Simulation summary

wurtzite CdS, +1% biaxial strain in the (10-10) plane | PBEsol | hole effective mass (harmonic mean over directions) 0.321 m_0 | E_strained − E_unstrained 1.020 meV atom⁻¹ | ⟨σ∥⟩ (tension positive) 0.808 GPa [expt.: unstrained CdS (P63mc): hole mass = 0.8 m_e (300 K)]
W3TiC2Ge2 (P3m1, trigonal) | LDA | density of states within about 0.2 eV of the Fermi energy 0.370 states/eV per atom
PbBiSbB2O7 (R3, rhombohedral) | RS-DDH | calculated Eg (direct) 4.237 eV
Rb2UBr6 (Fm-3m), +1.5% biaxial strain in the (001) plane | r2SCAN | net magnetic moment μ 0.2 Bohr magnetons per atom